LAK on r²SCAN geometries run on InGaZnO4 (amorphous, quench rate = 3 K/ps), In atom (bonded to 6 O at 2.11 to 2.43 Å), sample 4, generated by quenching, no defect introduced (remark: such values missed their lab check, which had only other elements; a learned potential made the glass) finished: quadrupole coupling constant C_Q of ¹¹⁵In = 95 MHz
DFT-r2SCAN run on non-crystalline In–Ga–Zn oxide with [In]:[Ga]:[Zn] = 3:1:1, In atom (bonded to 5 O at 2.07 to 2.27 Å), sample 2, generated by quenching, no defect introduced (remark: such values missed their lab check, which had only other elements; a learned potential made the glass) finished: quadrupole coupling constant C_Q of ¹¹⁵In = 301 MHz, EFG asymmetry parameter η = 0.47
DFT-r2SCAN run on non-crystalline In–Ga–Zn oxide with [In]:[Ga]:[Zn] = 10:1:1, In atom (bonded to 5 O at 2.05 to 2.16 Å), sample 1, generated by quenching, no defect introduced (remark: such values missed their lab check, which had only other elements; a learned potential made the glass) finished: quadrupole coupling constant C_Q of ¹¹⁵In = -204 MHz, EFG asymmetry parameter η = 0.86
HSE06 on r²SCAN geometries run on amorphous indium-gallium oxide (3:1 In:Ga), In atom (bonded to 6 O at 2.04 to 2.54 Å), sample 3, generated by quenching, no defect introduced (remark: such values missed their lab check, which had only other elements; a learned potential made the glass) finished: quadrupole coupling constant C_Q of ¹¹⁵In = -399 MHz
DFT-r2SCAN run on amorphous In2O3, In atom (with a share of the trapped electrons; neighbours O at 2.16, 2.20, 2.27 and 2.33 Å; nearest metal In at 2.85 Å; 4.42 Å from the defect) at interstitial H (charge -1; as a hydroxyl; nearest metals In at 2.2 Å, In at 2.4 Å, In at 2.5 Å, In at 3.0 Å and In at 3.4 Å) (remark: such values missed their lab check, which had only other elements; a learned potential made the glass; it may ionize in a larger cell; metals trap two of the electrons, and in HSE06 such forms are almost never as stable as charge +1) finished: quadrupole coupling constant C_Q of ¹¹⁵In = -195 MHz, EFG asymmetry parameter η = 0.36
LAK on r²SCAN geometries run on amorphous In-Ga-Zn oxide (In:Ga:Zn = 2:1:3), In atom (bonded to 6 O at 2.10 to 2.44 Å), defect-free, quenched sample 1 (remark: such values missed their lab check, which had only other elements; a learned potential made the glass) finished: quadrupole coupling constant C_Q of ¹¹⁵In = 356 MHz
LAK on r²SCAN geometries run on amorphous In-Ga-Zn oxide (In:Ga:Zn = 5:1:6), In atom (bonded to 5 O at 2.06 to 2.22 Å), defect-free, quenched sample 3 (remark: such values missed their lab check, which had only other elements; a learned potential made the glass) finished: quadrupole coupling constant C_Q of ¹¹⁵In = 116 MHz
HSE06 on r²SCAN geometries run on amorphous In-Zn oxide (In:Zn = 1:2), In atom (bonded to 6 O at 2.13 to 2.40 Å), defect-free, quenched sample 1 (remark: such values missed their lab check, which had only other elements; a learned potential made the glass; the sign means little, as η is near 1) finished: quadrupole coupling constant C_Q of ¹¹⁵In = -153 MHz
LAK on r²SCAN geometries run on amorphous In-Ga-Zn oxide (In:Ga:Zn = 2:3:1), In atom (bonded to 5 O; 3.47 Å from the defect) at an O vacancy holding one H (charge -1; as H on metal; the missing O was bonded to 2 In and 1 Ga; nearest metals Ga at 1.8 Å, In at 2.2 Å, In at 2.2 Å, Ga at 3.4 Å and In at 3.5 Å) (remark: such values missed their lab check, which had only other elements; a learned potential made the glass; it may ionize in a larger cell; metals trap two of the electrons, and in HSE06 such forms are almost never as stable as charge +1; includes a lasting rearrangement of the glass) finished: quadrupole coupling constant C_Q of ¹¹⁵In = -257 MHz
DFT-r2SCAN run on non-crystalline In–Ga–Zn oxide with [In]:[Ga]:[Zn] = 1:3:2, In atom (bonded to 5 O and 1 H; to 5 O without the defect; 1.98 Å from the defect) at an O vacancy holding one H (charge -1; as H on metal; the missing O was bonded to 2 In, 1 Ga and 1 Zn; nearest metals In at 2.0 Å, In at 2.2 Å, Ga at 2.2 Å, Zn at 2.3 Å and Ga at 3.5 Å) (remark: such values missed their lab check, which had only other elements; a learned potential made the glass; metals trap two of the electrons, and in HSE06 such forms are almost never as stable as charge +1) finished: quadrupole coupling constant C_Q of ¹¹⁵In = 115 MHz, EFG asymmetry parameter η = 0.14
HSE06 on r²SCAN geometries run on non-crystalline In–Ga–Zn oxide with [In]:[Ga]:[Zn] = 2:1:1, In atom (bonded to 5 O; 2.84 Å from the defect) at interstitial H (charge -1; as a hydroxyl; nearest metals Zn at 2.5 Å, Zn at 2.6 Å, Ga at 2.7 Å, In at 2.8 Å and Ga at 3.0 Å) (remark: such values missed their lab check, which had only other elements; a learned potential made the glass; the structure isn't a minimum in HSE06; metals trap two of the electrons, and in HSE06 such forms are almost never as stable as charge +1; includes a lasting rearrangement of the glass; the sign means little, as η is near 1) finished: quadrupole coupling constant C_Q of ¹¹⁵In = -265 MHz
HSE06 on r²SCAN geometries run on amorphous indium-gallium oxide (2:1 In:Ga), In atom (bonded to 6 O; 3.72 Å from the defect) at an O vacancy holding two H (charge 0; as two H on metals; the missing O was bonded to 3 In and 1 Ga; nearest metals Ga at 1.9 Å, In at 2.2 Å, In at 2.3 Å, In at 2.5 Å and In at 3.4 Å) (remark: such values missed their lab check, which had only other elements; a learned potential made the glass) finished: quadrupole coupling constant C_Q of ¹¹⁵In = 100 MHz
HSE06 on r²SCAN geometries run on non-crystalline In–Ga–Zn oxide with [In]:[Ga]:[Zn] = 5:1:3, In atom (bonded to 5 O; 3.76 Å from the defect) at interstitial H (charge -1; as H on metal; nearest metals In at 1.8 Å, In at 2.3 Å, In at 2.4 Å, Zn at 2.7 Å and In at 3.4 Å) (remark: such values missed their lab check, which had only other elements; a learned potential made the glass; usually not the lowest form at this charge; includes a lasting rearrangement of the glass; the sign means little, as η is near 1) finished: quadrupole coupling constant C_Q of ¹¹⁵In = 259 MHz
DFT-r2SCAN run on non-crystalline In–Ga–Zn oxide with [In]:[Ga]:[Zn] = 1:1:4, In atom (with a share of the trapped electrons; neighbours O at 2.19, 2.28, 2.34 and 2.63 Å; nearest metal In at 3.36 Å; 1.83 Å from the defect) at an O vacancy (charge 0; the missing O was bonded to 2 In and 2 Zn; nearest metals In at 1.8 Å, In at 2.2 Å, Zn at 2.4 Å, Zn at 3.0 Å and Zn at 3.4 Å) (remark: such values missed their lab check, which had only other elements; a learned potential made the glass; it may ionize in a larger cell) finished: quadrupole coupling constant C_Q of ¹¹⁵In = 301 MHz, EFG asymmetry parameter η = 0.52
DFT-r2SCAN run on amorphous In-Ga-Zn oxide (In:Ga:Zn = 2:1:2), In atom (neighbours O at 2.14, 2.16, 2.16, 2.23 and 2.27 Å; H at 1.92 Å; nearest metal Zn at 3.08 Å; 1.92 Å from the defect) at an O vacancy holding one H (charge -1; as H on metal; the missing O was bonded to 2 In and 2 Zn; nearest metals Zn at 2.0 Å, In at 2.1 Å, In at 2.3 Å, Zn at 2.4 Å and Ga at 2.7 Å) (remark: such values missed their lab check, which had only other elements; a learned potential made the glass; it may ionize in a larger cell; metals trap two of the electrons, and in HSE06 such forms are almost never as stable as charge +1) finished: quadrupole coupling constant C_Q of ¹¹⁵In = 183 MHz, EFG asymmetry parameter η = 0.84
DFT-r2SCAN run on amorphous indium-zinc oxide (5:1 In:Zn), In atom (bonded to 5 O; 3.27 Å from the defect) at interstitial H (charge +1; as a hydroxyl; nearest metals In at 2.5 Å, In at 2.6 Å, In at 2.7 Å, In at 2.9 Å and In at 3.0 Å) (remark: such values missed their lab check, which had only other elements; a learned potential made the glass) finished: quadrupole coupling constant C_Q of ¹¹⁵In = 365 MHz, EFG asymmetry parameter η = 0.22